Computed values

Calculations on CoNi2Pd4Sb [P4/mmm] with SOGGA11 (remark: doubtful: it includes the strain energy of another functional's geometry) yield an energy relative to the composition-weighted average of CoNi6Sb and CoPd6Sb in their P4/mmm forms of -23.30 meV atom⁻¹.